Computed values

Formula; Symmetry; Theory; Calculated band gap Eg [eV]
cesium cobalt bromide (CsCoBr₄); I4₁22; HSE06; 2.28
Ba₂YZn₆ intermetallic; P6/mmm; r2SCAN; 0.00
ZrNi2Sn2; P4/nmm; HSE06; 0.00
BeB12C2; R-3m; r2SCAN; 0.33
C₁₅H₁₅ClN₂O₃; P1̄; HSE06; 3.84
Sc₂CrRe₃ intermetallic; R3̄m; r2SCAN; 0.00
CsGeI₄Tl; I4mm; HSE06; 1.24
PS₄Sc; P2₁/c; HSE06; 2.77